DFT results

Crystal	Symmetry	Theory	Formation enthalpy [eV per atom]
Fe₄SiGe₃	Im-3m, #229	GGA-PBEsol	-0.22